Computed values

Q: What does r2SCAN give for W solute atom in the Σ9 (221)/[1-10] symmetric tilt GB of face-centred cubic Ir (one impurity atom per 0.89 nm²) (remark: not checked against measurements)?
A: The solute segregation energy at the fracture surface, lowest-energy site of both surfaces, relative to a substitutional site in bulk Ir (negative means attraction to the surface) is -0.41 eV.